Calculations on the reaction CH2CO* → CH2C* + O* on Mo(321) with r2SCAN+rVV10//rev-vdW-DF2 (remark: not checked against measurements) yield a surface reaction energy ΔE, each adsorbate in its own cell of -1.76 eV.

With ωB97M(2)//PBE0-D3(BJ), we obtain for the gas-phase reaction SiMe3(NMe2) → SiHMe3 + MeN=CH2 (remark: not checked against measurements) a HTS − H_reactants at 298 K, single step of 343.4 kJ/mol.

Calculations on an O atom (bonded to 3 Ga; 3.01 Å from the defect) at interstitial H (charge -1; as H on metal; nearest metals Ga at 1.5 Å, Ga at 2.7 Å, In at 2.8 Å, Ga at 3.0 Å and Ga at 3.0 Å) in amorphous oxide with a metal composition of In:Ga:Zn = 1:2:1 with HSE06 on r2SCAN geometries (remark: such values missed their lab check; a learned potential made the glass; usually not the lowest form at this charge; includes a lasting rearrangement of the glass) yield a ¹⁷O quadrupole coupling C_Q (eQV_zz/h) of 6.16 MHz.

Calculations on an isolated pair of neutral He and I atoms (lowest electronic state found, relative to the separate atoms) with scalar-relativistic Hartree-Fock (remark: not checked against measurements) yield an interatomic potential energy U(r) at r = 2.4 Å of 0.335 eV, an interatomic potential energy U(r) at r = 2.6 Å of 0.175 eV, an interatomic potential energy U(r) at r = 2.8 Å of 0.090 eV and an interatomic potential energy U(r) at r = 3 Å of 0.045 eV.

Calculations on polar orthorhombic ZrO2 (space group 29) with cation-site Mg at 3.12% and compensating O vacancies on 1.56% of the O sublattice (at zero stress, one Zr31MgO63 SQS realization, spatially uniform switching, roles of polar and spacer layers exchanged) with r2SCAN+rVV10 (remark: this method missed its lab check; real films switch at far lower fields) yield an Ec (intrinsic, max. path slope, forward) of 8.7 MV/cm and a backward-switching intrinsic Ec, from the steepest gradient of the energy–polarization path of 6.9 MV/cm.

Calculations on a substrate-free HfO2 film with a thickness of 8 cation layers, cut parallel to the (110) plane of the polar Pca21 crystal (polar axis [001], Cl-substituted surfaces, 1 O per 36 Å² on each face exchanged for 2 Cl apiece) with r2SCAN+rVV10 (remark: not checked against measurements) yield a ⟨d(Cl–cation)⟩ for surface Cl bound to 1 cation of 2.36 Å, an average Bader charge of surface Cl bonded to 1 cation of -0.64 e, a mean cation–Cl bond length for 2-coordinate Cl at the surface of 2.68 Å, a mean Bader charge of 2-coordinate chlorine at the surface of -0.69 e, a mean cation–O bond length for 3-coordinate O at the surface of 2.08 Å and a mean Bader charge of 3-coordinate oxygen at the surface of -1.29 e.

Calculations on Bi_2 on monolayer h-BN (putative global minimum, unreacted with the surface) with HSE06+D3(BJ)//r2SCAN+rVV10 (remark: the same calculation in r2SCAN+rVV10 missed its lab check) yield a −E_form per atom of the adsorbed cluster, relative to isolated adatoms (positive = stable) of 1.15 eV, a reaction energy for cluster(N) → cluster(N−1) + isolated adatom, all adsorbed of 2.31 eV and a binding energy per atom relative to free atoms (positive = bound) of 1.42 eV.

Calculations on F-adsorbed InP(110) (θ = 8.2 F/nm², initially adsorbate-free surface) (1.47 nm^2 surface supercell) with r2SCAN+rVV10 (remark: a rebuilt layer, which a real surface needn't reach) yield a mean net Bader charge before modification, lifted surface In atoms bonded to 2 added F atoms of 0.87 e and a mean q_Bader(In) after modification, lifted surface In bonded to 2 added F atoms of 0.83 e.

Calculations on the Cl atom at the [1-210]-axis symmetric tilt grain boundary on the (10-11) plane of hcp Ru (solute coverage of one atom per 0.66 nm²) with DFT (PBEsol) (remark: only its sign in r2SCAN was checked against measurements) yield a Rice-Wang change in work of separation per solute atom, solute at its most stable site on either fracture surface (negative if embrittling) of -5.60 eV.

With RPBE//rev-vdW-DF2, we obtain for AlHI2 adsorbed on Al-terminated Al3Ta(110) (remark: the same calculation in rev-vdW-DF2 missed its lab check) an adsorption energy (negative values indicate binding) of -1.71 eV and an E_f [reference phases: Al(s), HI(g), H2(g)] of -3.16 eV.

With r2SCAN+rVV10 + SOC, we obtain for free-standing 1T-SnS2 monolayer with Au at the S site (remark: depends on the cell's size; such values missed their lab check) a trap level Et − Ev (0/-) of 2.17 eV, a trap depth Ec − Et (0/-) of -0.21 eV and an ε(0/-1) − E_vac of -4.94 eV.

Calculations on Cu on the Zn site (Cu_Zn) in cubic zinc(II) sulfide (minimum-energy configuration at every charge state) with HSE06 hybrid DFT (remark: not checked against measurements) yield a minimum principal component of the elastic dipole tensor for q = 0 (positive = expansive) of -3.3 eV, an intermediate eigenvalue of the elastic dipole tensor in charge state 0 (positive for lattice expansion) of -0.2 eV and a largest eigenvalue of the defect force-dipole tensor at charge 0 (positive when the defect expands the lattice) of -0.2 eV.

With LAK on r2SCAN geometries, we obtain for a Zn atom (bonded to 4 O; to 5 O without the defect; 2.42 Å from the defect) at an O vacancy (charge 0; the missing O was bonded to 2 In, 1 Ga and 1 Zn; nearest metals In at 2.0 Å, In at 2.1 Å, Ga at 2.4 Å, Zn at 2.4 Å and In at 3.2 Å) in amorphous InGaZnO4 (remark: such values missed their lab check; a learned potential made the glass) a ⁶⁷Zn quadrupolar coupling constant C_Q of -20.6 MHz.

Calculations on the gas-phase protolysis Rh(CH2CHCH2)3 + H2O2 → Rh(CH2CHCH2)2(OOH) + CH3CHCH2 with ωB97X-D3(BJ) yield a ΔrS(298 K, 1 bar) of 21.9 J/(mol K) and a ΔZPVE from reactants to products of -2.1 kJ/mol.

With RPBE//rev-vdW-DF2, we obtain for SiCl3CH3(ads) → CH3(ads) + SiCl3(ads) on C49-TiSi2(021) (Si termination, a < c < b) an apparent activation energy relative to the gas-phase reactant of 2.35 eV.

Calculations on the gas-phase reaction ZnCl(OiPr) → Zn(OiPr) + Cl with ωB97M(2)//PBE0-D3(BJ) yield a bond dissociation enthalpy, ΔH_298 of 437.3 kJ/mol.

Calculations on an O atom (bonded to 1 In and 3 Zn; 2.99 Å from the defect) at interstitial H (charge +1; as a hydroxyl; nearest metals Zn at 2.2 Å, Zn at 2.4 Å, Zn at 2.5 Å, Ga at 2.5 Å and In at 2.7 Å) in amorphous oxide with a metal composition of In:Ga:Zn = 1:1:2 with HSE06 on r2SCAN geometries (remark: such values missed their lab check; a learned potential made the glass; the sign means little, as η is near 1) yield a ¹⁷O quadrupole coupling C_Q (eQV_zz/h) of -1.80 MHz.

Calculations on wz-ZnO with a cation-site Mg concentration of 8.33% (fully relaxed, single Zn44Mg4O48 SQS, single domain) with r2SCAN meta-GGA (remark: not checked against measurements) yield a piezoelectric constant e33 of 1.29 C/m², a piezoelectric constant e31 of -0.64 C/m², a piezoelectric constant e15 of -0.49 C/m² and a thin-film piezoelectric stress constant e31,f (clamped) of -1.30 C/m².

With B3LYP-D4/C-PCM, we obtain for the third transition state in the aqueous cleavage of the Si-O bond of Si(OH)2-O in the ring Si(OH)2O(SiH2O)3 (a cluster model of SiO2) by H3PO4 (3 further explicit waters, etchant at 1 mol/L, associative path; at this point: Si-O breaks) a r(Si–O_leaving) of 2.217 Å and an imag. freq. (abs. value) of 86 cm⁻¹.

Calculations on the gas-phase electron–FeOF collision process yielding the FeF⁺ fragment ion, a neutral O atom and 2 free electrons with r2SCAN-D4//ωB97X-D3(BJ) (remark: not checked against measurements; a ground state's spin is unsure) yield a thermochemical threshold Eth(0 K) of 13.21 eV.

With DD-PBE0, we obtain for one added water molecule (whole or as two hydroxyls) in amorphous In-Zn oxide (In:Zn = 1:3) (mean over sites beside voids, Fermi level at the conduction band minimum, against water vapour) (remark: a learned potential made the glass; not checked against measurements, and a related check on crystals missed; without dispersion; the sites that gave a value needn't be typical) a formation energy (charge 0, as a whole molecule) of -0.29 eV.

With transition-state theory on optB88-vdW//r2SCAN+rVV10, we obtain for the reaction O-H* + Mo(MeCp)(CO)2(NO) → O-Mo(CO)2(NO)* + MeCpH (Mo(MeCp)(CO)2(NO) = dicarbonyl(methylcyclopentadienyl)(nitrosyl)molybdenum) at a full inhibitor layer of acetylacetone (enol) (bound by Hacac + OH* → C5H7O2* + H2O; 3.6 per nm²) on a-Al2O3 (7.2 OH/nm²) (surface cell area 1.11 nm², p = 10 Pa) (remark: not checked against measurements; a surface atom is drawn up, over an unknown barrier; an unconfirmed saddle; one patch of a glass that a learned potential made; the slab has a lower form; with estimated vibrations) a log k (base 10, k in s⁻¹) for the surface reaction from the adsorbed state at 250 °C of -12.4.

Calculations on SiH3SiHSiH3(ads) → SiH3SiH(ads) + SiH3(ads) on δ-Ni2Si(100) with Ni termination, axes b < a < c with rev-vdW-DF2 (remark: not checked against measurements; a bond is so stretched that an adsorbate may be little more than its pieces) yield a surface reaction energy ΔE, each adsorbate in its own cell of -0.35 eV.

Calculations on the ionizing electron–IrH(PF3)4 collision in the gas phase that yields the IrH(PF3)3 cation, a neutral PF3 fragment and 2 free electrons with PBE0-D3(BJ)//ωB97X-D3(BJ) (remark: not checked against measurements) yield a thermochemical threshold Eth(0 K) of 10.25 eV.